DFT results

Compound	Symmetry	Method	Remark	Energy of mixing ΔE_mix (reference states: Nb₃Ir and Nb₃Ru, both in space group Pm-3n) [meV atom⁻¹]
Nb₆RuIr	Pm-3	revTPSS	doubtful: it includes the strain energy of another functional's geometry	-5.152